According to DFT-r2SCAN, Ti2Co2RhIrAl2 (space group P-4m2) has a ΔHf of -0.87 eV per atom.
At the DFT-r2SCAN level, cubic barium titanate shows a ΔHf of -3.40 eV per atom. Measurements on BaTiO3 (P4mm) find a formation enthalpy of -1659.8 kJ/mol (298 K).